Simulation summary

When a neutral Ru vacancy in Ru2CoAl3 in P4/mmm (24-atom cell, from the pure elements) is calculated with HSE06 hybrid DFT (remark: doubtful: it includes the strain energy of another functional's geometry), the formation energy E_f is 1.61 eV.

When Sn substituting for As (6-fold site) in As₂BaO₆ in C2/c (1 in every 8 substituted) is calculated with r2SCAN meta-GGA, the substitutional energy is 0.84 eV.

We ran r2SCAN meta-GGA on Ba₄I₄Te in C2/m and found that its shortest nearest-neighbor distance is 3.378 angstrom.

We ran rVV10 on a neutral S vacancy (site 3 of 4) in S₈SnTi₂Zr in P2/m (24-atom supercell, elemental reference states) and found that its formation energy E_f is 1.53 eV.

We ran DFT (PBEsol) on the (010) surface of ScBi3O6 in P21/c (6.2 Å film) and found that its electron affinity χ is 3.40 eV.

When Bi2VSbO8 in I-4 is calculated with HSEsol+SOC, the volume per atom is 12.8 Å^3/atom.

When the (110) surface of PtNi2CuAl4 in P4mm (6.2 Å film) is calculated with DFT (PBEsol) (remark: doubtful), the density of states within about 0.2 eV of the Fermi energy is 0.486 states/eV per atom.

When the Mo₄NbW₂(110) surface in I4mm (11.1 Å thick layer) is calculated with DFT (PBEsol) (remark: doubtful), the density of states within about 0.2 eV of the Fermi energy is 0.735 states/eV per atom.